Calculated properties

| Formula | Space group | Case | Method | Remark | Result |
|---|---|---|---|---|---|
| hafnia | Pca2$_1$ | Sr substitutional on Hf neighboring a H interstitial defect, minimum-energy configuration at every charge state | HSE | not checked against measurements | min eig(P$_{ij}$), elastic dipole tensor, q = -3, E$_F$ − E$_{VBM}$ = 0 (positive for expansion) 14.5 eV; middle eigenvalue of the elastic dipole tensor, charge state -3, E$_F$ at the valence band maximum (positive for lattice expansion) 22.4 eV; P$_{max}$(q = -3, E$_F$ = E$_{VBM}$), largest eigenvalue of the elastic dipole tensor (positive = expansion) 35.8 eV |
| wurtzite gallium(III) nitride | - | Mn substitutional on Ga neighboring a Be interstitial defect, minimum-energy configuration at every charge state | r²SCAN | the pair may not be bound; not checked against measurements | min eig(P$_{ij}$), elastic dipole tensor, q = +3, E$_F$ − E$_{VBM}$ = 0 (positive for expansion) 6.1 eV; middle eigenvalue of the elastic dipole tensor, charge state +3, E$_F$ at the valence band maximum (positive for lattice expansion) 10.2 eV; P$_{max}$(q = +3, E$_F$ = E$_{VBM}$), largest eigenvalue of the elastic dipole tensor (positive = expansion) 16.0 eV |
| β-Si3N4 | P63/m | Al on Si's site next to Mg on Si's site, in its lowest form at each charge | HSE | the pair may not be bound; the supercell may bias an open shell's anisotropy; not checked against measurements | min eig(P$_{ij}$), elastic dipole tensor, q = -2, E$_F$ − E$_{VBM}$ = 0 (positive for expansion) 18.2 eV; middle eigenvalue of the elastic dipole tensor, charge state -2, E$_F$ at the valence band maximum (positive for lattice expansion) 26.0 eV; P$_{max}$(q = -2, E$_F$ = E$_{VBM}$), largest eigenvalue of the elastic dipole tensor (positive = expansion) 26.9 eV |
| alpha-Al2O3 | R-3c | C on O's site next to N on O's site, in its lowest form at each charge | HSE | the supercell may bias an open shell's anisotropy; not checked against measurements | minimum principal component of the elastic dipole tensor for q = 0 (positive = expansive) 0.3 eV; intermediate eigenvalue of the elastic dipole tensor in charge state 0 (positive for lattice expansion) 11.6 eV; largest eigenvalue of the defect force-dipole tensor at charge 0 (positive when the defect expands the lattice) 20.2 eV |
| alpha-quartz silicon dioxide | P3$_2$21 | N substitutional on O neighboring a Na interstitial defect, minimum-energy configuration at every charge state | r²SCAN | the supercell may bias an open shell's anisotropy; not checked against measurements | min eig(P$_{ij}$), elastic dipole tensor, q = +1, E$_F$ − E$_{VBM}$ = 0 (positive for expansion) 0.8 eV; middle eigenvalue of the elastic dipole tensor, charge state +1, E$_F$ at the valence band maximum (positive for lattice expansion) 2.8 eV; P$_{max}$(q = +1, E$_F$ = E$_{VBM}$), largest eigenvalue of the elastic dipole tensor (positive = expansion) 8.7 eV |
| wurtzite beryllia | - | Ga interstitial defect, in the lowest-energy configuration along its migration path | r²SCAN | not checked against measurements | min eig(P$_{ij}$), elastic dipole tensor, q = +3, E$_F$ − E$_{VBM}$ = 0 (positive for expansion) 16.2 eV; middle eigenvalue of the elastic dipole tensor, charge state +3, E$_F$ at the valence band maximum (positive for lattice expansion) 18.7 eV; P$_{max}$(q = +3, E$_F$ = E$_{VBM}$), largest eigenvalue of the elastic dipole tensor (positive = expansion) 36.4 eV |
| rhombohedral LAO | R-3c | Ni substitutional on Al, minimum-energy configuration at every charge state | HSE | rough, as the host's stress is far from linear; the supercell may bias an open shell's anisotropy; not checked against measurements | min eig(P$_{ij}$), elastic dipole tensor, q = -1, E$_F$ − E$_{VBM}$ = 0 (positive for expansion) 8.3 eV; middle eigenvalue of the elastic dipole tensor, charge state -1, E$_F$ at the valence band maximum (positive for lattice expansion) 9.9 eV; P$_{max}$(q = -1, E$_F$ = E$_{VBM}$), largest eigenvalue of the elastic dipole tensor (positive = expansion) 9.9 eV |
| monoclinic ZrO2 | P21/c | Ca on Zr's site next to interstitial H, in its lowest form at each charge | r²SCAN | the pair may not be bound; not checked against measurements | min eig(P$_{ij}$), elastic dipole tensor, q = -3, E$_F$ − E$_{VBM}$ = 0 (positive for expansion) 8.3 eV; middle eigenvalue of the elastic dipole tensor, charge state -3, E$_F$ at the valence band maximum (positive for lattice expansion) 12.2 eV; P$_{max}$(q = -3, E$_F$ = E$_{VBM}$), largest eigenvalue of the elastic dipole tensor (positive = expansion) 23.2 eV |
| HZO | Pc | Ga substitutional on Hf neighboring a Ta substitutional on Hf, ordered alloy, ground-state structure in each charge state | r²SCAN | the supercell may bias an open shell's anisotropy; not checked against measurements | min eig(P$_{ij}$), elastic dipole tensor, q = -1, E$_F$ − E$_{VBM}$ = 0 (positive for expansion) -4.8 eV; middle eigenvalue of the elastic dipole tensor, charge state -1, E$_F$ at the valence band maximum (positive for lattice expansion) -4.0 eV; P$_{max}$(q = -1, E$_F$ = E$_{VBM}$), largest eigenvalue of the elastic dipole tensor (positive = expansion) 2.7 eV |
| zircon-type hafnium orthosilicate | - | Si antisite on the Hf site neighboring a missing Hf atom, minimum-energy configuration at every charge state | DD-r2SCAN | the supercell may bias an open shell's anisotropy; not checked against measurements | minimum principal component of the elastic dipole tensor for q = 0 (positive = expansive) -3.6 eV; intermediate eigenvalue of the elastic dipole tensor in charge state 0 (positive for lattice expansion) 8.2 eV; largest eigenvalue of the defect force-dipole tensor at charge 0 (positive when the defect expands the lattice) 21.2 eV |
| 3C-SiC | F-43m | Al on Si's site next to N on C's site, in its lowest form at each charge | r²SCAN | not checked against measurements | minimum principal component of the elastic dipole tensor for q = 0 (positive = expansive) 0.6 eV; intermediate eigenvalue of the elastic dipole tensor in charge state 0 (positive for lattice expansion) 0.6 eV; largest eigenvalue of the defect force-dipole tensor at charge 0 (positive when the defect expands the lattice) 0.9 eV |
| w-aluminum nitride | - | Y substitutional on Al neighboring a Zn substitutional on Al, minimum-energy configuration at every charge state | r²SCAN | not checked against measurements | minimum principal component of the elastic dipole tensor for q = 0 (positive = expansive) 13.7 eV; intermediate eigenvalue of the elastic dipole tensor in charge state 0 (positive for lattice expansion) 23.4 eV; largest eigenvalue of the defect force-dipole tensor at charge 0 (positive when the defect expands the lattice) 24.1 eV |
| rutile GeO2 | P42/mnm | interstitial Pd, in the lowest form on its migration path | HSE | a rival form or path lies close; not checked against measurements | minimum principal component of the elastic dipole tensor for q = 0 (positive = expansive) 26.4 eV; intermediate eigenvalue of the elastic dipole tensor in charge state 0 (positive for lattice expansion) 28.3 eV; largest eigenvalue of the defect force-dipole tensor at charge 0 (positive when the defect expands the lattice) 37.9 eV |